DFT results

| crystal | symmetry | theory | near-Fermi-level density of states (DOS, window half-width ≈ 0.2 eV) [states/eV per atom] |
|---|---|---|---|
| Ti5Ta | P-62m, No. 189 | PBEsol | 1.496 |